Calculated properties

formula, symmetry, method, remark, formation energy [eV per atom]
tetragonal Hf3NbO8, P-4m2, WC, doubtful: it includes the strain energy of another functional's geometry, -3.2